DFT results

ZrHfSrBaO6 in P4/mmm, In_Zr, 1 in 4 by DFT (PBE) (remark: doubtful) => total magnetization of the cell 0.390 μB, maximum site-projected spin moment 0.033 μB
SnCs2BrCl5 in I4mm by DFT (LDA) => formation energy from the elements -1.7 eV/atom
ScGe2SbSe5, Bi_Se (next to 6 Ge) in a sheet, 20% Bi by DFT (PBEsol) (remark: doubtful) => electron work function 4.8 eV
PtPd3Te4(10-10) slab in P-3m1, 3.6 Å film by DFT (PBE) (remark: doubtful: it includes the strain energy of another functional's geometry) => E_surf 0.3 J m⁻²
W2Mo5 in R-3m by EAM (force field) => elastic stiffness c44 138.9 GPa, Poisson's ratio ν_H in the Hill approximation 0.304, longitudinal sound speed in the polycrystalline material 6.095 km s⁻¹, polycrystalline transverse sound velocity 3.231 km s⁻¹, elastic Debye temperature θ_D 428.7 K
Ga3AlAs3Sb in Cm, (010) surface, 8.2 Å film by DFT (PBEsol) => EA 4.1 eV
Ti3CN2 in P21/m, (100) surface, 5.2 Å film by DFT (PBE) => electronic density of states near the Fermi level (within about 0.2 eV) 0.572 states/eV per atom
rock-salt InP, Si_P, 1 in 16 by DFT (PBE) (remark: doubtful) => electronic density of states near the Fermi level (within about 0.4 eV) 0.490 states/eV per atom
TaSi2 in P3112, Zr_Ta, 1 in 9 by MACE-MPA-0 (machine-learned potential) => substitutional energy 0.1 eV
anti-NiAs-type NbN(10-10) slab, 10.2 Å film by DFT (LDA) => electronic density of states near the Fermi level (within about 0.2 eV) 0.505 states/eV per atom
In5As4Sb in R3m by PET-OMAD-S (machine-learned potential) => B_0 49 GPa
AgAu(10-11) slab in R-3m, 5.0 Å film by PET-OMat-S (machine-learned potential) => E_surf 0.8 J m⁻²